Computed values

1. Ga₃InP₃As (P1, no. 1): r2SCAN meta-GGA calculated band gap 1.37 eV
2. AlGa₂N₃ (P3m1, no. 156), (112̄0) facet, 4.8 Å film: RPBE (remark: doubtful: it includes the strain energy of another functional's geometry) surface energy 1.75 J/m²
3. NiPdFeMn (Pmm2, no. 25): DFT (PBEsol) volume 12.5 Å³ per atom
4. InAl₅P₄As₂ (Cm, no. 8): PBE+D3(BJ)+SOC (remark: doubtful: it includes the strain energy of another functional's geometry) formation energy -0.44 eV per atom
5. In2GaAl3P5N (P31m): DFT (PBE) density 3.740 g/cm³, mean distance to the nearest neighbour 2.246 Å, lattice constant a 6.683 Å, lattice constant c 6.303 Å, mean distance from N to its 4 nearest neighbours 2.009 Å, mean distance from P to its 4 nearest neighbours 2.454 Å
6. WSiC₂ (P3m1, no. 156), V_C× (next to 4 W), 32-atom cell: r2SCAN meta-GGA density of states within about 0.4 eV of the Fermi level 0.269 states/eV per atom
7. WTaSe₄ (P6̄m2, no. 187): vdW-DF2 density of states within about 0.4 eV of the Fermi level 0.373 states/eV per atom
8. L10 PtNi, (110) facet, 17.1 Å film: rev-vdW-DF2 net magnetic moment 0.48 μB per atom
9. Cu₄W₃Ti (I4mm, no. 107): PET-MAD-S 1.6 (machine-learned potential) shear modulus (Hill average) 63.70 GPa, Young's modulus (Hill average) 170.7 GPa, highest zone-centre vibration of the computed cell 261.8 cm⁻¹, energy of mixing from TiCu and WCu in the P4/nmm structure 21.88 meV/atom
10. CaF2-type CoSi₂, (111) facet, 18.4 Å film: WC (remark: doubtful: it includes the strain energy of another functional's geometry) surface energy 1.70 J/m²
11. HfY₂GeO₇ (Cm, no. 8), (010) facet, 9.3 Å film: DFT (PBEsol) surface energy 1.24 J/m²
12. Ga₃InN₂As₂ (Pm, no. 6): DFT (PBE) mean distance from In to its nearest neighbour 2.258 Å, mean distance from Ga to its nearest neighbour 1.987 Å
13. Cr₂WSi₆ (C222, no. 21), (001) facet, 19.2 Å film: DFT (PBE) (remark: doubtful: it includes the strain energy of another functional's geometry) surface energy 1.82 J/m²
14. TaSi₂C₃ (P3m1, no. 156): LAK density of states within about 0.4 eV of the Fermi level 0.177 states/eV per atom
15. NiPdGeSi (Pmn2₁, no. 31): DFT (PBE) lattice constant a 3.367 Å, lattice constant b 5.700 Å, lattice constant c 6.027 Å, density 7.633 g/cm³, mean distance to the nearest neighbour 2.406 Å, shortest distance between two atoms 2.358 Å
16. Al₄CoRh₂Ru (P4mm, no. 99): PET-OMat-S (machine-learned potential) volume 13.1 Å³ per atom
17. RhLaSi₃ (I4mm, no. 107): MACE-MPA-0 (machine-learned potential) volume 18.3 Å³ per atom
18. GaCuI₄ (I4̄, no. 82), Ni_Cu, 1 in 5: DFT (PBEsol) (remark: doubtful) substitution energy 0.91 eV
19. Ni₂GeSi, (100) surface slab, about 9 Å thick: DFT-LDA work function 4.85 eV
20. Bi7Sb (Pm), middle pair: DFT-LDA (remark: doubtful: it includes the strain energy of another functional's geometry) interaction energy of the pair (negative for attraction) -0.012 eV
21. Co₂MoB₄ (Immm, no. 71): DFT (PBEsol) (remark: doubtful: it includes the strain energy of another functional's geometry) formation energy -0.47 eV per atom
22. GeSiN₂O (Cm, no. 8): r2SCAN meta-GGA calculated band gap 3.97 eV
23. HfTiSi2 (Pmc21): MACE-MPA-0 (machine-learned potential) formation energy -0.77 eV per atom
24. NbTi₂CN₂ (Immm, no. 71): DFT (PBE) (remark: doubtful: it includes the strain energy of another functional's geometry) formation energy -1.29 eV per atom